Computed values

RPBE predicts that the Pt5Ca (10-10) surface in P6/mmm has an adsorption energy of H by RPBE of -0.67 eV, an adsorption energy of CH3 by RPBE of 0.25 eV and an adsorption energy of H less that of CH3 by RPBE of -0.92 eV.
r2SCAN+U, at the ground state's structure gives Al2CaSe2S2 in Cccm an estimated depth of Ce³⁺'s 5d level below the conduction band of 1.59 eV.
r²SCAN predicts that Ti3AlC2 in P63/mmc has an energy of formation of -0.88 eV/atom.
the study of adsorption in HSE06 (starting from r2SCAN's structures) predicts that the Ta2Ge (110) surface in I4/mmm has an adsorption energy of O by HSE06 of -2.061 eV.